Calculated properties

SiGe4C in P3m1 / HSEsol / bulk modulus K: 99 GPa
MgSnP2O8 in C2/m / DFT-PBEsol / bulk modulus K: 83 GPa
Hf3TiS8 in C2/m / PET-OMAD-S (machine-learned potential) / bulk modulus K: 69 GPa
In2Au2Sn in P-3m1 / DFT-PBEsol / bulk modulus K: 70 GPa